Simulation summary

Compound & System & Method & Remark & Quadrupole coupling C_Q of ²H [MHz] & Field-gradient asymmetry η \\
\hline
InGaZnO4 (amorphous, low density, 5.53 g/cm³) & H atom (neighbours Ga at 1.57 Å (which has 3 O); nearest O at 2.61 and 2.75 Å) at an O vacancy holding one H (charge -1; as H on metal; the missing O was bonded to 2 In and 1 Ga; nearest metals In at 1.9 Å, Ga at 1.9 Å, In at 2.1 Å, Zn at 3.9 Å and Zn at 3.9 Å) & LAK on r2SCAN geometries & such values missed their lab check, which had only other elements; a learned potential made the glass; metals trap two of the electrons, and in HSE06 such forms are almost never as stable as charge +1 & 0.075 & 0.06 \\